## Mn2As5P3 (space group P1)
HSE06 hybrid DFT results
effective mass of electrons: 0.57 m_0

## Nb4RuAlC2 (space group P-6m2)
r2SCAN+SOC results
electronic density of states near the Fermi level (within about 0.2 eV): 0.456 states/eV per atom

## CsBC (space group P-6m2)
HSE06 hybrid DFT results
calculated band gap E_g: 0.00 eV

## SrPbZnO2ICl (space group Cm)
mBJ results
effective mass of electrons: 0.84 m_0